crystal & space group & theory & result \\
\hline
Zn$_{3}$K$_{2}$O$_{4}$ & C2/c, monoclinic & r2SCAN meta-GGA & average Bader charge of K 0.83 e; average Bader charge of Zn 1.22 e; average Bader charge of O -1.33 e \\
PbGe$_{3}$Br$_{8}$ & R$\bar{3}$m, rhombohedral & r2SCAN+rVV10 & average Bader charge of Pb 1.17 e; average Bader charge of Ge 1.00 e; average Bader charge of Br -0.52 e \\
Zn$_{6}$Ag$_{12}$Mg & R$\bar{3}$, rhombohedral & r2SCAN meta-GGA & average Bader charge of Mg 1.58 e; average Bader charge of Ag -0.26 e; average Bader charge of Zn 0.26 e \\
Al$_{2}$HgSe$_{3}$ & C2/m, monoclinic & r2SCAN+rVV10 & average Bader charge of Hg -0.13 e; average Bader charge of Al 2.19 e; average Bader charge of Se -1.42 e \\
SnHgRbTe$_{3}$ & Cmcm, orthorhombic & r2SCAN+rVV10 & average Bader charge of Rb 0.79 e; average Bader charge of Hg 0.06 e; average Bader charge of Sn 0.82 e; average Bader charge of Te -0.56 e \\
holmium orthoarsenate & I4$_{1}$/amd, tetragonal & r2SCAN meta-GGA & average Bader charge of Ho 2.31 e; average Bader charge of As 2.85 e; average Bader charge of O -1.29 e \\
Pt$_{4}$MnW & P4/mmm, tetragonal & r2SCAN meta-GGA & average Bader charge of W 1.05 e; average Bader charge of Mn 0.99 e; average Bader charge of Pt -0.51 e \\
FeCo5 & C2/m & r2SCAN meta-GGA & average Bader charge of Fe 0.27 e; average Bader charge of Co -0.05 e \\
CaTi2O4 & Pnma & r2SCAN+U & average Bader charge of Ca 1.55 e; average Bader charge of Ti 2.03 e; average Bader charge of O -1.40 e \\
Mn$_{2}$NaH$_{2}$Si$_{3}$BO$_{11}$ & P$\bar{1}$, triclinic & r2SCAN+U & average Bader charge of Na 0.90 e; average Bader charge of Mn 1.58 e; average Bader charge of H 0.60 e; average Bader charge of Si 3.33 e; average Bader charge of B 2.45 e; average Bader charge of O -1.61 e \\
ZrTi3Bi2 & C2/m & r2SCAN meta-GGA & average Bader charge of Zr 0.99 e; average Bader charge of Ti 0.57 e; average Bader charge of Bi -1.36 e \\
FrTlMnCl4 & P21/m & r2SCAN+U+rVV10 & average Bader charge of Fr 0.89 e; average Bader charge of Tl 0.75 e; average Bader charge of Mn 1.37 e; average Bader charge of Cl -0.75 e \\
MnN$_{2}$F$_{2}$ & C2/m, monoclinic & r2SCAN+rVV10 & average Bader charge of Mn 1.63 e; average Bader charge of N 0.00 e; average Bader charge of F -0.82 e \\
Ga$_{4}$InPt$_{3}$Y$_{2}$ & P$\bar{4}$m2, tetragonal & r2SCAN meta-GGA & average Bader charge of Y 1.81 e; average Bader charge of Pt -1.58 e; average Bader charge of In 0.22 e; average Bader charge of Ga 0.23 e \\
SnNi$_{12}$Ti$_{3}$ & P4/mmm, tetragonal & r2SCAN meta-GGA & average Bader charge of Ti 1.46 e; average Bader charge of Ni -0.41 e; average Bader charge of Sn 0.56 e \\
RuHCl$_{5}$ & C2/c, monoclinic & r2SCAN+rVV10 & average Bader charge of Ru 1.38 e; average Bader charge of H 0.42 e; average Bader charge of Cl -0.36 e \\
CsNdCdTe3 & Cmcm & r2SCAN+rVV10 & average Bader charge of Cs 0.79 e; average Bader charge of Nd 1.78 e; average Bader charge of Cd 0.48 e; average Bader charge of Te -1.01 e \\
AuSeBr & Pnma, orthorhombic & r2SCAN+rVV10 & average Bader charge of Au 0.28 e; average Bader charge of Se 0.09 e; average Bader charge of Br -0.37 e \\
Ta$_{2}$Se & P4/nmm, tetragonal & r2SCAN+rVV10 & average Bader charge of Ta 0.49 e; average Bader charge of Se -0.98 e \\
IrMg$_{8}$ & I4/mmm, tetragonal & r2SCAN meta-GGA & average Bader charge of Ir -6.14 e \\
AlLaSrS$_{4}$ & P2$_{1}$/m, monoclinic & r2SCAN meta-GGA & average Bader charge of Sr 1.60 e; average Bader charge of La 1.95 e; average Bader charge of Al 2.35 e; average Bader charge of S -1.47 e \\
AlGa$_{3}$Ir$_{2}$Sc$_{2}$ & Cm, monoclinic & r2SCAN meta-GGA & average Bader charge of Sc 1.63 e; average Bader charge of Ir -2.37 e; average Bader charge of Ga -0.03 e; average Bader charge of Al 1.58 e \\
Ni$_{8}$Mg & I4/mmm, tetragonal & r2SCAN meta-GGA & average Bader charge of Mg 1.59 e; average Bader charge of Ni -0.20 e \\
thortveitite-type magnesium pyroarsenate & - & r2SCAN meta-GGA & average Bader charge of Mg 1.78 e; average Bader charge of As 2.92 e; average Bader charge of O -1.34 e \\